Calculated properties

free-standing ZrO2 slab (parent phase: tetragonal P42/nmc, orientation: (112), cation layers: 8), planes indexed using lattice constants 3.6, 3.6, 5.2 Å, surface oxygen replaced by NH, 1 on each face of the 37 Å² cell | r2SCAN+rVV10 (remark: not checked against measurements) | average metal–OH bond length of surface μ_2-OH: 2.33 Å | ⟨q_Bader⟩ of μ_2-OH at the surface: -0.74 e
free-standing (110) thin film of cubic zinc blende ZnO (space group F-43m), 10 cation layers thick, 4.5 × 4.5 × 4.5 Å cell setting, 2×2 lateral supercell, uptake of 3 HF per 58 Å² of each surface | r2SCAN+rVV10 (remark: not checked against measurements) | average metal–OH bond length of surface μ_2-OH: 1.96 Å | ⟨q_Bader⟩ of μ_2-OH at the surface: -0.63 e | average metal–OH bond length of surface μ_3-OH: 2.02 Å | ⟨q_Bader⟩ of μ_3-OH at the surface: -0.62 e